Simulation summary

With r2SCAN+rVV10, we obtain for Ta2WCN2 (P3m1) a density of states within about 0.4 eV of the Fermi level of 0.101 states/eV per atom. Calculations on a neutral vacancy on the B sublattice in MgNi$_3$B (No. 221) (simulation box of 35 atoms) with r2SCAN (remark: doubtful: the average over energy may be far from the value at the Fermi level itself, and can even change the other way) yield a density of states within about 0.4 eV of the Fermi level of 0.486 states/eV per atom. Calculations on ZrMoS$_4$ (No. 164) with r2SCAN yield a density of states within about 0.4 eV of the Fermi level of 0.229 states/eV per atom. Calculations on NiPtSi$_2$ (No. 31) with PBEsol yield a density of states within about 0.4 eV of the Fermi level of 0.281 states/eV per atom, a shear modulus (Hill average) of 80.47 GPa, a Young's modulus (Hill average) of 211.2 GPa, an energy of mixing from NiSi and PtSi in the Pnma structure of 15.35 meV/atom, a Poisson's ratio (Hill average) of 0.312 and a longitudinal speed of sound in a polycrystal of 5.551 km/s.